Calculated properties

We ran transition-state theory on rev-vdW-DF2//r2SCAN+rVV10 on ZrCl4 adsorbed on a full inhibitor layer of (dimethylamino)trimethylsilane (bound by SiMe3(NMe2) + H* → SiC3H9* + C2H7N; 2.5 per nm²) on amorphous HfO2 with 6.7 OH/nm² (1.19 nm² cell) (remark: not checked against measurements; one patch of a glass that a learned potential made; with estimated vibrations) and found that its Arrhenius desorption activation energy of the intact molecule at 250 °C is 0.77 eV, its log10(k_des/s⁻¹) for molecular desorption at 150 °C is 9.8, its log10(k_des/s⁻¹) for molecular desorption at 250 °C is 11.6 and its log10(k_des/s⁻¹) for molecular desorption at 350 °C is 12.8.
We ran transition-state theory on rev-vdW-DF2//r2SCAN+rVV10 on tetrakis(dimethylamido)hafnium adsorbed on a full inhibitor layer of acetone (bound by acetone → C3H5O* + ½ H2; 4.7 per nm²), less one molecule per cell, on clean (110) facet of W (1.48 nm² cell) (remark: not checked against measurements; with estimated vibrations) and found that its Arrhenius desorption activation energy of the intact molecule at 250 °C is 0.68 eV, its log10(k_des/s⁻¹) for molecular desorption at 150 °C is 11.0 and its log10(k_des/s⁻¹) for molecular desorption at 250 °C is 12.6.